DFT results

With PET-OMAD-S (machine-learned potential), we obtain for BaCdBiBr (space group No. 166) a frequency of the lowest Γ-point optical mode (negative values denote imaginary frequencies) of 20.40 cm^-1.

Calculations on CsGaSe2 (space group No. 15) with DFT-PBEsol yield a frequency of the lowest Γ-point optical mode (negative values denote imaginary frequencies) of 25.02 cm^-1, a mean high-frequency relative permittivity of 4.583 and a mean long-wavelength refractive index of 2.141.